Computed values

Crystal & System & Theory & Remark & Result \\
\hline
Cl substituting for Si at the Σ5 (210)[001] symmetric tilt grain boundary in fluorite NiSi$_{2}$ & Γ = 1/1.30 atoms/nm² & r2SCAN meta-GGA & not checked against measurements; the cut leaves faces that lie above the crystal's plain ones & solute-induced change in the work of separation per solute atom in the Rice-Wang model, solute staying where cleavage leaves it (negative = embrittling) -1.66 eV; solute-induced change in work of separation, without solute migration to a more stable surface site -0.20 J/m²; free surface segregation energy E$_{seg}$ (bulk NiSi$_{2}$ substitutional reference, solute not moved from its as-cleaved site, exothermic negative) -3.68 eV \\
gaseous NbH3⁺ & cation of: niobium trihydride & ωB97M-V//ωB97X-D3(BJ) & - & spin multiplicity of the ground state 2 \\
free-standing Hf$_{0.5}$Zr$_{0.5}$O$_{2}$ slab (parent phase: monoclinic P21/c, orientation: (001), cation layers: 4) & alternating Hf/Zr layers, coverage of 2 H$_{2}$O per 27 Å² surface cell on each side & r2SCAN+rVV10 & not checked against measurements; sensitive to the arrangement of H & distance between cation planes 1 and 2, counting from the side with the higher vacuum potential 2.632 angstrom; distance between cation planes 2 and 3, counting from the side with the higher vacuum potential 2.606 angstrom; distance between cation planes 3 and 4, counting from the side with the higher vacuum potential 2.629 angstrom \\
A-La$_{2}$O$_{3}$ & nearest-neighbor V$_\text{O}$–N$_\text{O}$ pair, ground-state structure at each charge state q & DD-r2SCAN & not checked against measurements & ΔV$_{rel}$ (q = -1, E$_{F}$ = E$_{V}$) 10.1 Å^3; charge-state -1 relaxation volume, Fermi level pinned to the conduction band edge 9.6 Å^3; strain derivative of the defect formation energy, dE_f/dε, for biaxial tension in the (001) plane, q = -1, E$_{F}$ at the VBM -132 meV/%; strain derivative of the defect formation energy under uniaxial tension along [100], charge state -1, Fermi level at the VBM -25 meV/% \\
Ag substituting for Si at the (110) twin boundary in MnP-type NiSi & substituting on the most open Si site, one solute atom per 0.68 nm² & r2SCAN meta-GGA & not checked against measurements & impurity segregation energy with respect to a substitutional lattice site in bulk NiSi (negative if bound) -0.11 eV \\
reaction NH$_{3}$* + Br* → NH$_{2}$* + HBr* on the Mo(321) surface & - & rev-vdW-DF2 & not checked against measurements & reaction energy with each species adsorbed separately 1.42 eV \\
dissociation of adsorbed SiHCl$_{2}$ into adsorbed SiCl$_{2}$ and an adsorbed H atom on Ni-terminated δ-Ni$_{2}$Si(100) (axes b < a < c) & - & rev-vdW-DF2 & - & stretched Si-H bond length in the TS geometry (bond breaking) 2.29 angstrom; TS imaginary mode frequency with a frozen slab (absolute value) 489 cm⁻¹; net Bader charge of the adsorbate at the transition state 0.01 e; E$_{ZPE}$(TS) − E$_{ZPE}$(IS) -0.06 eV \\
methyl-terminated amorphous SiO$_{2}$ with residual OH (2.8 Si-CH$_{3}$ and 1.4 OH per nm²), a model of SiOCH & TaCl5 adsorbed, in-plane cell area 1.45 nm² & r2SCAN+rVV10 & not checked against measurements; one patch of a glass that a learned potential made; the slab may have a lower form & adsorption energy for molecular (undissociated) adsorption, negative if favorable -0.98 eV \\